First-principles data

Cl on O's site in amorphous InGaZnO4 (cooled at 3 K/ps) (at an O site originally bonded to Ga at 1.85 Å, Zn at 1.96 Å, In at 2.16 Å, In at 2.38 Å) was studied in HSE06 (relaxed in HSE06) (remark: a learned potential made the glass; not checked against measurements; one site in one model), where its (+/-) thermodynamic transition level below the conduction band edge equals -0.70 eV. O_i defect in amorphous In-Ga oxide, cation ratio In:Ga = 2:1 (at a site where it rests at charge 0 as a peroxide ion, with O bonded to In at 2.14 Å, In at 2.15 Å, and O bonded to In at 2.27 Å, In at 2.28 Å, In at 2.63 Å) was studied in HSE06 (relaxed in HSE06) (remark: a learned potential made the glass; not checked against measurements, and a related check on crystals missed; one site in one model; includes a lasting rearrangement of the glass; a lower form of another sort isn't counted), where its (0/-) thermodynamic transition level below the conduction band edge equals -0.19 eV and its (0/-) thermodynamic transition level above the valence band edge equals 2.53 eV. Within HSE06 (relaxed in HSE06), an interstitial O$_2$ molecule in 3:1:2 amorphous In-Ga-Zn oxide (ratio In:Ga:Zn) (at a site beside a void where it rests at charge 0 as a triplet O2 molecule, with O bonded to no metal, and O bonded to no metal) (remark: a learned potential made the glass; not checked against measurements, and a related check on crystals missed; one site in one model; includes a lasting rearrangement of the glass) is found to have a (0/2-) thermodynamic transition level below the conduction band edge of 0.75 eV, a (0/-) thermodynamic transition level below the conduction band edge of 1.22 eV and a (-/2-) thermodynamic transition level below the conduction band edge of 0.29 eV. substitutional Ge on the B site next to V_N in suspended monolayer h-BN was studied in HSE (remark: the conduction band edge is a weakly bound state; such values missed their lab check), where its (2+/+) thermodynamic transition level below the conduction band edge equals 6.77 eV, its (+/0) thermodynamic transition level below the conduction band edge equals 4.86 eV and its (0/-) thermodynamic transition level below the conduction band edge equals 0.83 eV. O interstitial in amorphous In-Ga-Zn-O (In:Ga:Zn = 4:2:3) (at a site where it rests at charge 0 as a peroxide ion, with O bonded to Ga at 1.96 Å, In at 2.19 Å, and O bonded to In at 2.09 Å, Zn at 2.19 Å, In at 2.64 Å) was studied in DD-PBE0 (remark: a learned potential made the glass; not checked against measurements, and a related check on crystals missed; a single hole may be bound too weakly; one site in one model; includes a lasting rearrangement of the glass), where its (0/-) thermodynamic transition level below the conduction band edge equals 1.35 eV, its (-/2-) thermodynamic transition level below the conduction band edge equals 1.45 eV, its (0/-) thermodynamic transition level above the valence band edge equals 1.87 eV and its (-/2-) thermodynamic transition level above the valence band edge equals 1.77 eV. Within HSE06 (relaxed in HSE06), O-site F in amorphous In-Zn mixed oxide ([In]:[Zn] = 1:1) (at an O site originally bonded to Zn at 1.95 Å, In at 2.05 Å, In at 2.11 Å) (remark: a learned potential made the glass; not checked against measurements; one site in one model; the ion has left its site, so it's more like an interstitial near a neutral vacancy) is found to have a (+/-) thermodynamic transition level below the conduction band edge of -0.87 eV. V_O defect in amorphous In-Ga-Zn oxide, In/Ga/Zn = 3/2/1 (mean over samples) was studied in HSE (remark: a learned potential made the glass; not checked against measurements; the RPA puts such levels lower in energy), where its +2/0 transition level depth below the conduction band edge, from the global-minimum site of each charge state equals -0.19 eV. O interstitial in amorphous In-Ga-Zn-O (In:Ga:Zn = 2:3:1) (at a site where it rests at charge 0 as a peroxide ion, with O bonded to Ga at 1.93 Å, In at 2.18 Å, In at 2.41 Å, and O bonded to Ga at 2.04 Å, Ga at 2.25 Å) was studied in HSE (remark: a learned potential made the glass; not checked against measurements, and a related check on crystals missed; a single hole may be bound too weakly; one site in one model), where its (0/-) thermodynamic transition level below the conduction band edge equals 0.94 eV, its (-/2-) thermodynamic transition level below the conduction band edge equals 1.46 eV, its (0/-) thermodynamic transition level above the valence band edge equals 1.79 eV and its (-/2-) thermodynamic transition level above the valence band edge equals 1.27 eV. Within r²SCAN, H interstitial in amorphous In-Ga-Zn-O (In:Ga:Zn = 1:3:2) (168-atom sample no. 7) (remark: a learned potential made the glass; not checked against measurements; the RPA puts such levels lower in energy) is found to have a (+1/-1) CTL below the CBM (minimum-energy site for each charge, hydridic H only at -1) of -0.64 eV and a +1/-1 transition level depth below the conduction band edge, from the global-minimum site of each charge state of -0.41 eV. Within r²SCAN, interstitial O in amorphous In-Ga-Zn oxide (In:Ga:Zn = 10:1:1) (at a site where it rests at charge 0 as a peroxide ion, with O bonded to In at 2.24 Å, Ga at 2.26 Å, In at 2.27 Å, and O bonded to In at 2.14 Å, In at 2.29 Å) (remark: a learned potential made the glass; not checked against measurements, and a related check on crystals missed; a single hole may be bound too weakly; one site in one model) is found to have a (0/-) thermodynamic transition level below the conduction band edge of 0.08 eV, a (-/2-) thermodynamic transition level below the conduction band edge of 0.52 eV, a (0/-) thermodynamic transition level above the valence band edge of 0.96 eV and a (-/2-) thermodynamic transition level above the valence band edge of 0.52 eV. Within HISS, F on O's site in amorphous Ga2O3 (at an O site originally bonded to Ga at 1.86 Å, Ga at 1.86 Å, Ga at 1.89 Å) (remark: a learned potential made the glass; not checked against measurements; one site in one model; may include the glass's own relaxation) is found to have a (+/-) thermodynamic transition level below the conduction band edge of 0.39 eV. O-site F in amorphous In-Ga mixed oxide ([In]:[Ga] = 1:2) (at an O site originally bonded to Ga at 1.89 Å, Ga at 2.10 Å, In at 2.21 Å, In at 2.24 Å) was studied in r²SCAN (remark: a learned potential made the glass; not checked against measurements; one site in one model; in a larger cell the conduction band may take its electrons; includes a lasting rearrangement of the glass), where its (+/-) thermodynamic transition level below the conduction band edge equals -0.94 eV. V_O defect in amorphous In-Ga-Zn oxide, In/Ga/Zn = 1/4/1 (174-atom sample no. 6) was studied in HISS (remark: a learned potential made the glass; not checked against measurements), where its +2/0 transition level depth below the conduction band edge, from the global-minimum site of each charge state equals 0.55 eV. Within DD-PBE0, O_i defect in amorphous In-Ga oxide, cation ratio In:Ga = 1:5 (at a site where it rests at charge 0 as a peroxide ion, with O bonded to Ga at 1.97 Å, Ga at 2.01 Å, and O bonded to Ga at 1.92 Å, Ga at 2.02 Å) (remark: a learned potential made the glass; not checked against measurements, and a related check on crystals missed; one site in one model) is found to have a (0/2-) thermodynamic transition level below the conduction band edge of 1.80 eV and a (0/2-) thermodynamic transition level above the valence band edge of 2.42 eV. Within HSE, O-site N in amorphous In-Zn mixed oxide ([In]:[Zn] = 2:1) (mean over 3 sites with 3 In around the replaced O) (remark: a learned potential made the glass; not checked against measurements, and a related check on crystals missed; a single hole may be bound too weakly) is found to have a (+/0) thermodynamic transition level below the conduction band edge of 0.38 eV, a (0/-) thermodynamic transition level below the conduction band edge of 0.29 eV, a (+/0) thermodynamic transition level above the valence band edge of 1.52 eV and a (0/-) thermodynamic transition level above the valence band edge of 1.61 eV. Within HSE06 (relaxed in HSE06), O-site Cl in amorphous Ga-Zn mixed oxide ([Ga]:[Zn] = 1:5) (at an O site originally bonded to Ga at 1.82 Å, Zn at 1.94 Å, Zn at 2.07 Å, Zn at 2.11 Å) (remark: a learned potential made the glass; not checked against measurements; one site in one model; the ion has left its site, so it's more like an interstitial near a neutral vacancy) is found to have a (+/-) thermodynamic transition level below the conduction band edge of 0.06 eV.